First-principles data

1. Hf2Zr4GaSb2 in Amm2: HISS DOS near EF (about ±0.4 eV) 0.285 states/eV per atom, mixing enthalpy with respect to P-62m Hf6GaSb2 and P-62m Zr6GaSb2 -30.07 meV/atom
2. SrPdGe3 in I4mm, Cd dopant on a Pd site, sublattice concentration 1/5: HSE12s DOS near EF (about ±0.4 eV) 0.265 states/eV per atom
3. NbRu6Al5 in C2/m, Sn substituting for Al (site 3 of 3), 1 in 10: r2SCAN meta-GGA DOS near EF (about ±0.4 eV) 0.566 states/eV per atom
4. In4Au3SnBi in P3m1, Pb dopant on an In site (site 2 of 4), sublattice concentration 1/16: OFR2 DOS near EF (about ±0.4 eV) 0.367 states/eV per atom
5. A15 Mo3Sn in Pm-3n, Mn dopant on a Mo site, sublattice concentration 1/24: HSEsol DOS near EF (about ±0.4 eV) 0.449 states/eV per atom, spin polarisation of the electronic states near the Fermi level 1.17 %, maximum local spin moment 3.982 Bohr magnetons
6. Pd3AuP8 in R-3, neutral P vacancy (next to 1 Au, 1 P and 2 Pd), 24-atom cell: r2SCAN+D3(BJ) DOS near EF (about ±0.4 eV) 0.274 states/eV per atom
7. A15 V3Pd: HSE06 hybrid DFT DOS near EF (about ±0.4 eV) 0.905 states/eV per atom
8. Ti3Nb2CN4 in I4mm, neutral Ti-site vacancy (site 3 of 3), 50-atom simulation cell: HSE06 hybrid DFT DOS near EF (about ±0.4 eV) 0.284 states/eV per atom
9. Sc3ZnAl3Si2 in P-62m, Au dopant on a Zn site, dopant: Au, 16.7%: r2SCAN meta-GGA DOS near EF (about ±0.4 eV) 0.454 states/eV per atom
10. Y3Au2Ga in P4/mmm, Ca substituting for Y (next to 4 Au and 4 Ga), 1 in 12: r2SCAN meta-GGA DOS near EF (about ±0.4 eV) 0.536 states/eV per atom
11. B11 TiAg, Sn dopant on an Ag site, sublattice concentration 1/16: HSE06 hybrid DFT DOS near EF (about ±0.4 eV) 0.349 states/eV per atom
12. SrLaTeSe in R3m, neutral Te vacancy, 28-atom cell: r2SCAN+D3(BJ)-ATM DOS near EF (about ±0.4 eV) 0.512 states/eV per atom
13. Heusler TaCo2Al, Ga dopant on a Co site, sublattice concentration 1/16: DFT (PBEsol) DOS near EF (about ±0.4 eV) 0.575 states/eV per atom, spin polarisation of the electronic states near the Fermi level -21.13 %, net μ_spin per cell 14.76 Bohr magnetons, maximum local spin moment 1.042 Bohr magnetons
14. TiAg3Zn12 in P4/mmm, In dopant on an Ag site (site 1 of 2), sublattice concentration 1/6: r2SCAN meta-GGA DOS near EF (about ±0.4 eV) 0.326 states/eV per atom
15. HfZrC in P3m1, neutral Hf-site vacancy, 27-atom simulation cell: rev-vdW-DF2 DOS near EF (about ±0.4 eV) 0.793 states/eV per atom
16. Hf2Cu2Ga in P4/mbm, Ge dopant on a Ga site, sublattice concentration 1/6: DFT (PBEsol) DOS near EF (about ±0.4 eV) 0.582 states/eV per atom
17. L10 NiFe in P4/mmm, Re dopant on a Ni site, dopant: Re, 12.5%: r2SCAN meta-GGA (remark: doubtful) DOS near EF (about ±0.4 eV) 0.685 states/eV per atom, spin polarisation of the electronic states near the Fermi level -34.46 %, net μ_spin per cell 24.35 Bohr magnetons, maximum local spin moment 2.783 Bohr magnetons
18. Sr6N2OF3 in C2/m, neutral F-site vacancy (site 1 of 2), 36-atom simulation cell: DFT (PBEsol) DOS near EF (about ±0.4 eV) 0.246 states/eV per atom
19. Hf2TiMoN2 in Amm2, O dopant on a N site (next to 4 Hf, 1 Mo and 1 Ti), sublattice concentration 1/8: HSE03 DOS near EF (about ±0.4 eV) 0.419 states/eV per atom
20. Sr6RhGa2 in P31m, In dopant on a Ga site, sublattice concentration 1/6: v2-sregTM DOS near EF (about ±0.4 eV) 0.754 states/eV per atom
21. ordered NbMo0.5W0.5O5 in P-4m2: N12-SX DOS near EF (about ±0.4 eV) 0.229 states/eV per atom
22. TaMoS2Se2 in P3m1, P dopant on a Se site (site 1 of 4), sublattice concentration 1/12: rVV10 DOS near EF (about ±0.4 eV) 0.497 states/eV per atom
23. Ta3Nb2TiC6 in P-1, B dopant on a C site (next to 2 Nb, 3 Ta and 1 Ti), sublattice concentration 1/12: HISS DOS near EF (about ±0.4 eV) 0.259 states/eV per atom
24. HfZr5N6 in P-6m2, Mo substituting for Zr (site 1 of 3), 1 in 20: SG4 DOS near EF (about ±0.4 eV) 0.278 states/eV per atom